Calculated properties

At the MACE-MPA-0 (machine-learned potential) level, MnAg₂Sn [#225] shows a formation energy from the elements of 0.13 eV atom⁻¹.
At the PBEsol level, Ag₂SbPS₄ [#12] shows a formation energy from the elements of -0.07 eV atom⁻¹.
At the PBEsol level, diopside (calcium magnesium disilicate) shows a formation energy from the elements of -3.01 eV atom⁻¹. Experiment gives it a formation enthalpy of -3206.2 kJ/mol (diopside, 298 K).
According to PBE, MgPbZnS₃ [#44] has a formation energy from the elements of -0.74 eV atom⁻¹.